First-principles data

With r2SCAN+rVV10, we obtain for the band of the symmetric C-H stretch of CH3 bonded to C (mixed with the antisymmetric C-H stretch of CH3 bonded to O; 2 modes per cell) at the reacting site after the step N-H* + Hf(MeCp)2Me(OMe) → N-Hf(MeCp)2(OMe)* + CH4 on NH$_{2}$/NH-terminated β-Si$_{3}$N$_{4}$(0001) (6.0 NH$_{2}$ nm⁻², 6.0 NH nm⁻²) (simulation cell of 1.5 nm²) (remark: not checked against measurements; the product may have lower forms) an absolute IR intensity A per cell (E-field perpendicular to the surface) of 14 km/mol. With PBEsol, we obtain for the band of the bend of OH bonded to two Hf (mixed with the skeletal bend at OH bonded to two Hf; symmetric Hf-O stretch of OH bonded to two Hf; the 5th highest in wavenumber of 5 such; 2 modes per cell) at the reacting site after the step O-H* + HfBr4 → O-HfBr3* + HBr on OH-covered monoclinic HfO$_{2}$($\bar{1}$11) (2.3 terminal OH nm⁻², 2.3 bridging OH nm⁻²) (simulation cell of 1.3 nm²) (remark: such values missed their lab check in r2SCAN+rVV10; the product may have lower forms; less sure, as it couples to atoms that were held) an ω$_{harm}$ (intensity-weighted mean) of 480 1/cm. Calculations on the gas-phase reaction [MgEt2]2 → 2 MgEt2 with PBE0-D3(BJ) (remark: not checked against measurements) yield an enthalpy change of dissociation at 298 K of 118.5 kJ/mol and a reaction entropy change at 298 K, 1 bar of 181 J/(mol K). With r2SCAN+rVV10, we obtain for the reaction Mo(CO)6 → Mo(CO)5* + CO* at a full inhibitor layer of hexanethiol (bound by HexSH → C6H13* + S* + ½ H2; 2.6 per nm²) on bare Mo(110) (1.54 nm² cell) (remark: not checked against measurements; other bonds change too; the inhibitors move aside, over an unknown barrier; the top may be a constrained point on the way into the layer) a transition-state energy referenced to the reactants at infinite separation of 0.01 eV and a transition-state destabilization by the inhibitor (positive if raised), inhibited minus uninhibited surface at their respective best sites of 5.33 eV. With r2SCAN+rVV10, we obtain for one Y atom on a free-standing octahedral (1T) TiS$_{2}$ monolayer missing one S atom from the upper face and a nearest S atom from the lower face (at the lowest-energy site) an out-of-plane distance from the centre plane of the sheet of 1.67 angstrom, a Bader charge of Y of 1.96 e, a minimum Y–S distance of 2.52 angstrom and a minimum Y–Ti distance of 3.41 angstrom. With LDA, we obtain for charge-compensated Ta-doped polar orthorhombic HfO$_{2}$ (Pca2_1) with Ta on 12.5% and vacancies on 3.12% of the cation sites (fully relaxed, one Hf$_{27}$Ta$_{4}$O$_{64}$ special quasirandom structure (SQS), single-domain, x_1 along the long axis and x_3 along P, with P referenced to fluorite) (remark: not checked against measurements) an elastic constant C$_{44}$ of 88 GPa, an elastic constant C$_{55}$ of 98 GPa and an elastic constant C$_{66}$ of 138 GPa. With rev-vdW-DF2, we obtain for Rh(acac)2 on Rh(211) (acac: acetylacetonate) a Bader charge on the adsorbate (net) of -0.67 e, an adsorption-induced work function change at a coverage of one adsorbate per 1.78 nm² of -0.72 eV and an upper end of the adsorbate's harmonic vibrational spectrum of 3056 1/cm. Calculations on the C$_\text{Si}$–H$_\text{i}$ complex in zincblende GeSi (an ordered alloy, charge 0, spin 1/2, about C3v symmetry, nucleus: Si with 4 Ge at 2.39 to 2.40 Å, 5.81 Å from the atom with the most spin, mean of 3 alike) with HSE06 (remark: the isotropic part lacks core polarization) yield a ²⁹Si HFC A$_{xx}$ (principal value of smallest magnitude) of -24.3 MHz, a ²⁹Si A-tensor principal component of second-largest magnitude of -24.9 MHz and a largest-magnitude principal component of A(²⁹Si) of -32.9 MHz.